Simulation summary

crystal & space group & system & method & remark & result \\
\hline
Mo$_{2}$S$_{3}$Se & No. 8 & nanosheet, 2 layers & r2SCAN+D3(BJ) & doubtful & electron affinity 4.0 eV \\
RuPtAl$_{2}$ & No. 225 & $\mathrm{Au_{Pt}}$, 1 in 8 & SevenNet-l3i5 (machine-learned potential) & - & substitution energy 1.6 eV \\
Ga$_{2}$TeSe & No. 160 & nanosheet, 4 layers & PBE+D3(BJ) & - & mean distance to the nearest neighbour 2.512 Å; height between the outermost atoms 29.15 Å; mean spacing of the layers 8.088 Å \\
Ag$_{2}$CuIn & No. 156 & (11-20) face, 7.4 Å film & r²SCAN & - & work function 4.2 eV \\
InGaPAs & Cm & S substituting for P (next to 3 Ga and 1 In), 1 in 8 & PBE & doubtful & substitution energy 0.1 eV \\
Ga$_{2}$AsSb & No. 156 & (11-20) face, 8.5 Å film & HSE06 & - & ionization energy 5.3 eV \\
TaNb3 & Fm-3m & (110) surface, 7.0 Å film & PET-MAD-S 1.6 (machine-learned potential) & - & surface energy 2.3 J/m2 \\
3R-NbS$_{2}$ & - & - & rev-vdW-DF2 & - & density of states within about 0.2 eV of the Fermi level 0.885 states/eV per atom; mean Fermi velocity 2.351 10⁵ m/s \\